famatinite-type Cu₃AsSe₄, N_{Se} defect, 1 of 16 replaced / DFT (r2SCAN) / energy of substitution: 1.80 eV
ordered GaTe₀.₁₂₅Se₀.₈₇₅ (P1, triclinic), P_{Se} defect (site 3 of 7), 1 of 14 replaced / rVV10 (remark: doubtful: the moment doesn't fit the electron count, so bands are partly filled on this k-mesh) / total magnetic moment per cell: 0.549 μ_B / largest local spin magnetic moment μ_spin: 0.061 μ_B
B2 TmAu / MS1 / DOS near EF (about ±0.2 eV): 3.931 states/eV per atom / Fermi-surface average of vF: 1.119 10⁵ m/s / spin polarization near EF: -86.37 % / largest local spin magnetic moment μ_spin: 1.546 μ_B
ordered MnCoSi₀.₅Ge₀.₅ (P-6m2, hexagonal), (11-20) facet, 7.9 Å thick layer / DFT (LDA) / DOS near EF (about ±0.2 eV): 0.998 states/eV per atom / spin polarization near EF: -6.97 % / largest local spin magnetic moment μ_spin: 2.335 μ_B
TiNiAl₂ (P3m1, trigonal), (11-20) facet, 9.8 Å thick layer / DFT-PBEsol / vacuum work function: 3.68 eV
BaCrSeO6 (C2), neutral Cu interstitial, 27-atom cell / DFT-PBEsol / total magnetic moment per cell: 6.999 μ_B / largest local spin magnetic moment μ_spin: 2.444 μ_B
Ta₂Pd (P4/nmm, tetragonal), neutral Bᵢ defect, 24-atom supercell, Ta-rich conditions / hybrid DFT (HSE06) (remark: doubtful: it includes the strain energy of another functional's geometry) / formation energy E_f: 0.34 eV
Ru₂Si (Pnma, orthorhombic), (010) facet, 8.0 Å thick layer / hybrid DFT (HSE06) / DOS near EF (about ±0.2 eV): 0.338 states/eV per atom